First-principles data

reaction Ru(EtCp)(dmpd)(g) + 4 CH3CH2OH(g) → Ru(s) + 4 CH3CHO(g) + 7 C2H4(g), dmpd: 2,4-dimethylpentadienyl by rev-vdW-DF2 (remark: this method missed its lab check, putting depositions too far uphill) → reaction energy from total electronic energies 5.88 eV, reaction Gibbs energy at 200 °C with all gaseous species at partial pressures of 1 bar 0.17 eV, reaction Gibbs energy at 300 °C with all gaseous species at partial pressures of 1 bar -0.86 eV, reaction Gibbs energy at 400 °C with all gaseous species at partial pressures of 1 bar -1.88 eV
amorphous SiO₂ with one OH group per six Si atoms (Si₃₆O₇₅H₆ model), one NH3 molecule by r²SCAN on r²SCAN+rVV10 geometries (remark: not checked against measurements; the glass is a bond-switching model; in some cells what the saddle joins is unconfirmed, or the barrier is only a lower bound for its path, or a lower path may be missing, or one of the path's saddles is unconfirmed, so the barrier may be too low) → median permeation barrier over 5 cells (highest point on the lowest-barrier path through the glass, relative to the free gas) 0.47 eV, median of ETS − E_min for diffusion over 5 cells (TS: highest point of the easiest path through the glass, min: lowest-energy site) 1.03 eV
a-SiO₂ with an OH site density of 4.1 sites/nm², full inhibitor layer of hexamethyldisilazane (bound by SiMe3(NHSiMe3) + H* → SiC3H9* + SiC3H11N), 1.45 nm² surface unit cell, packing density 2.8 molecules/nm² by optB88-vdW//r²SCAN+rVV10 (remark: r2SCAN+rVV10 missed its lab check on layers' densities and losses; one patch of a glass that a learned potential made; the slab has a lower form) → average ΔE of reaction per molecule -0.81 eV, reaction energy for reinstating the most weakly bound molecule in the layer -0.55 eV
an N vacancy near the interface of Si3N4 on the polar faces of GaN, 4.0 Å into the amorphous Si3N4 from interface 2, the N face, (000-1), of GaN against Si3N4, at a site bonded to 3 Si, Fermi level at the VBM of GaN, against N2 molecules by HSE (remark: one site in one model; the defect moves or rebonds away from this site; not checked against measurements) → formation energy of the -1 charge state 5.47 eV
3R-InSe, interstitial tungsten atom (Wᵢ) by HSE (remark: a lower state may be missing; a further charge may be stable; this method missed its lab check) → highest thermodynamically stable charge state 3 e
Cu2O(100) with 5.6 bridging OH per nm² (a model of copper's native oxide), reaction O-H* + SiMe3(NMe2) → O-SiMe3* + HNMe2 (SiMe3(NMe2) = (dimethylamino)trimethylsilane), 1.43 nm² cell by rev-vdW-DF2//r²SCAN+rVV10 (remark: not checked against measurements) → energy change of reaction from isolated reactants to adsorbed products -1.54 eV, reaction energy between isolated reactants and isolated products -0.90 eV, desorption energy of the gaseous by-product 0.64 eV
polar orthorhombic (Pca21) ZrO2 with Al on 6.25% of the cation sites and compensating vacancies on 1.56% of the O sites, with the dopants filling adjacent cation planes in turn, normal to the polar phase's b axis, stress-free, Zr30Al2O63 cell by r²SCAN+rVV10 → mean Z* of Al 3.31 e, mean Z* of Zr 5.33 e, mean Z* of O -2.64 e
Ti-site-substituted TiO₂ of α-PbO₂ type containing 1 Te per 16-formula-unit cell, relaxed to zero stress by LDA (remark: the same calculation in r2SCAN+rVV10 missed its lab check; these methods wrongly put other TiO2 phases below rutile; the α-PbO2-type cell's phonons weren't tested) → ΔE_tot w.r.t. the rutile-type phase -28.5 meV per formula unit
reaction Co(CH3C(O)CHC(CH2)O)(acac)2* → Co(acac)2* + CH3C(O)CHC(CH2)O* on Al/Co-terminated CoAl(110), acac: acetylacetonate by r²SCAN+rVV10//rev-vdW-DF2 (remark: this method puts whole depositions too far uphill; close to its periodic image, so may depend on the cell's size; the slab's lower magnetic state isn't used) → surface reaction energy ΔE, each adsorbate in its own cell -0.60 eV
gaseous Al(NH2)3, name: triamidoaluminium by ωB97M-V//ωB97X-D3(BJ) → E(cation//cation) − E(cation//neutral) -0.29 eV
isolated slab with 8 metal-atom layers built from bulk ferroelectric Pca21 HfO₂ in the (110) orientation, clean slab at +1.5% equibiaxial strain, polar axis along [001] by HSE06 on r²SCAN+rVV10 geometries (remark: this method missed its lab check; the k-mesh can miss a band edge) → depth of the bulk valence band maximum below the average of the two surface vacuum levels 6.92 eV
amorphous 3:2:1 indium-gallium-zinc oxide, Zn atom (bonded to 5 O; 4.00 Å from the defect) at an O vacancy (charge 0; the missing O was bonded to 3 In and 1 Ga; nearest metals Ga at 1.4 Å, In at 1.8 Å, In at 2.3 Å, In at 2.9 Å and Ga at 3.7 Å) by LAK on r²SCAN geometries (remark: such values missed their lab check; a learned potential made the glass; the structure isn't a minimum in HSE06) → ⁶⁷Zn quadrupolar coupling constant C_Q -23.5 MHz
amorphous InGaZnO4 (cooled at 3 K/ps), In atom (bonded to 6 O; to 7 O without the defect; 2.24 Å from the defect) at an O vacancy (charge +2; the missing O was bonded to 3 In and 1 Zn; nearest metals In at 2.2 Å, In at 2.3 Å, In at 2.6 Å, Zn at 2.7 Å and Ga at 3.1 Å) by r²SCAN (remark: such values missed their lab check, which had only other elements; a learned potential made the glass) → quadrupole coupling constant C_Q of ¹¹⁵In 148 MHz, asymmetry parameter η of the electric field gradient tensor 0.54
O interstitial in amorphous In-Ga-Zn-O (In:Ga:Zn = 2:1:3) by HSE06 (relaxed in HSE06) (remark: a learned potential made the glass; not checked against measurements, and a related check on crystals missed) → standard deviation of the ε(0/-2) transition level across defect sites 0.29 eV, standard deviation of the ε(0/-1) transition level across defect sites 0.40 eV, standard deviation of the ε(-1/-2) transition level across defect sites 0.25 eV, SD over sites of the (0/-2) CTL above the VBM 0.25 eV, SD over sites of the (0/-1) CTL above the VBM 0.36 eV, SD over sites of the (-1/-2) CTL above the VBM 0.22 eV
reaction Rh(EtCp)* → Rh* + (EtCp)* on Rh(111) by RPBE//rev-vdW-DF2 (remark: this method puts whole depositions too far uphill) → surface reaction energy ΔE, each adsorbate in its own cell 0.88 eV
gaseous BH2(AsH3), name: (arsine)dihydridoboron by ωB97X-D3(BJ) (remark: the neutral has a lower form) → ZPE 1.184 eV, lowest harmonic vibrational wavenumber 149 cm⁻¹, largest harmonic wavenumber 2734 cm⁻¹
CH₃CC(ads) on TiSi₂(021) (C49 structure, Si termination, a < c < b) by rev-vdW-DF2 (remark: this method missed its lab check) → formation energy referenced to gas-phase CH₄ and H₂ 3.03 eV
Ga replacing In, plus added H, near the interface of an amorphous HfO₂ layer on amorphous In₂O₃, distance from interface 1 into the amorphous In₂O₃: 3.1 Å by r²SCAN (remark: one site in one model; not checked against measurements) → H dissociation energy to interstitial H 4.9 Å into a-In₂O₃, EF at the VBM of a-In₂O₃ -0.17 eV, E_bind (> 0 if bound) relative to interstitial H 4.9 Å into amorphous In₂O₃, EF at mid-gap (a-In₂O₃) -0.17 eV, Eb (positive if bound) vs. interstitial H 4.9 Å into amorphous In₂O₃, EF at the conduction band minimum of amorphous In₂O₃ 0.19 eV
β-Si3N4(0001) with 6.0 OH and 6.0 NH per nm², carrying the product of O-H* + Ru(tmm)(CO)3 → O-Ru(CO)3(tmm·H)*, H2 adsorbed, 1.50 nm² cell, gas at 10 Pa by transition-state theory on r²SCAN+rVV10 (remark: not checked against measurements; the slab has a lower form) → log10 θeq of the intact molecule at 250 °C, neglecting reactions -7.7
thermal ALD of Al3Ti on Al-terminated Al3Ti(110) from Ti(N(CH3)2)4, then Al(CH3)3, then H2, doses: 10 Pa for 2 s then 100 Pa for 10 s then 100 Pa for 10 s, with 5 s purges by a mean-field microkinetic model on RPBE//rev-vdW-DF2 (worse than guessing on published processes) (remark: this model missed its lab check; the model has no sink for the precursor's carbon, so any that stays limits growth; saturation is unsure, as dense layers rebuild the surface; no growth of Al3Ti, with solid TiC favoured; that may be false, as this functional puts deposition too far uphill; not yet steady) → net Al deposition per ALD cycle at 200 °C -0.094 atoms/nm², net Ti deposition per ALD cycle at 200 °C 0.00 atoms/nm²
BF₃ adsorbate on a clean CoSi₂(111) substrate ending in a Si/Co/Si trilayer, 0.91 intact molecules per nm² by r²SCAN+rVV10 (remark: not checked against measurements; at best metastable, as a reacted form is lower in r2SCAN+rVV10) → binding energy to the surface (negative if bound) -0.25 eV
hydroxylated α-phase Al₂O₃(0001) with 15.3 bridging OH per nm², after replacing 5.1 OH per nm² with Br, A = 1.37 nm² per surface cell by r²SCAN+rVV10 (remark: a rebuilt layer, which a real surface needn't reach) → number of cleaved back bonds in the supercell 6
solid Nb(C5Me5)(C7H7) (C7H7 has SMILES C1=CC=C[CH-]C=C1), molecular crystal, space group Pnma, 4 formula units per primitive cell, hypothetical packing copied from the Ta analogue, an ordered model of a disordered crystal by rev-vdW-DF2 → average Nb–C bond length 2.350 Å, min. intermol. C-H dist. 2.78 Å, smallest intermolecular H–H separation 2.25 Å, smallest intermolecular C–C separation 3.52 Å
amorphous In-Ga-Zn oxide (In:Ga:Zn = 1:3:6), O atom (bonded to 1 Ga and 3 Zn; 3.16 Å from the defect) at an O vacancy holding one H (charge +1; as H on metal; the missing O was bonded to 1 Ga and 3 Zn; nearest metals Zn at 1.8 Å, Zn at 1.9 Å, Zn at 2.3 Å, Ga at 2.8 Å and Zn at 3.3 Å) by HSE06 on r²SCAN geometries (remark: such values missed their lab check; a learned potential made the glass) → NQCC C_Q for ¹⁷O 3.51 MHz
splitting of the Si–O linkage of Si(OSiH₃)₂(NH₂)-OSiH₃ (a molecular model of silicon oxynitride) by a molecule of HF in aqueous media, with 3 extra explicit water molecules and 1 M etchant, via an associative route by ωB97M-V/C-PCM//B3LYP-D4 (remark: this method missed its lab check; the vibrations don't confirm a saddle) → Gibbs free energy of the fourth transition state (Si-O bond cleavage) relative to the separated reactants at 25 °C 8.9 kJ mol⁻¹
the third intermediate in the aqueous cleavage of the Si-N bond of Si(NH2)2(OH)-NHSiH3 (a cluster model of silicon nitride) by water (helped by ethylenediamine), 3 further explicit waters, etchant at 1 mol/L, associative path; at this point: adduct by B3LYP-D4/C-PCM → Si–N_LG distance (LG: leaving group) 2.028 Å
an isolated pair of neutral Cr and Sn atoms, lowest electronic state found, relative to the separate atoms by scalar-relativistic CCSD(T) (remark: not checked against measurements) → interatomic potential energy U(r) at r = 2.4 Å -1.031 eV
Si(001)-(2×1):H surface, apart from the reacting sites, reaction Br* + H* → HBr(g) (recombinative desorption) at neighbouring atoms of two dimers in one row (Si-Br and Ge-H), lateral cell area of 2.36 nm² by HSE06-D3(BJ)//r²SCAN+rVV10 (remark: r2SCAN+rVV10 missed its lab check on barriers; no saddle was found) → energy barrier 3.00 eV
ionizing electron–RuI(CO)₃ collision producing RuI(CO)₂ + CO⁺ + 2e in the gas phase by B2GP-PLYP-D3(BJ)//ωB97X-D3(BJ) (remark: not checked against measurements) → thermochemical onset at 0 K 15.42 eV
Heusler ScCu2In [Fm-3m], (110) top surface, current along [1-10], single crystal with fully diffuse surfaces by r²SCAN + a Boltzmann size-effect model (remark: not checked against measurements; its bulk resistivity comes from a calculation that missed its lab check) → film resistivity ρ at t = 5 nm, T = 295 K 28.8 uOhm cm, film resistivity ρ at t = 10 nm, T = 295 K 21.9 uOhm cm, film resistivity ρ at t = 20 nm, T = 295 K 17.9 uOhm cm
gas-phase dissociative ionization e⁻ + SeMeBr → SeMe⁺ + Br + 2 e⁻ by CCSD(T)//ωB97X-D3(BJ) (remark: not checked against measurements) → thermochemical onset at 0 K 11.00 eV
glassy In₂O₃, 15 O atoms (those within 4 Å of the defect) at an O vacancy holding one H (charge +1; as H on metal; the missing O was bonded to 3 In; nearest metals In at 2.3 Å, In at 2.7 Å, In at 2.8 Å, In at 2.8 Å and In at 3.6 Å) by r²SCAN (remark: not checked against measurements; a learned potential made the glass; without the cell's charged background, about 0.2 eV higher per unit of positive charge) → average initial-state O 1s core-level binding energy shift relative to the same atoms in the defect-free structure 0.09 eV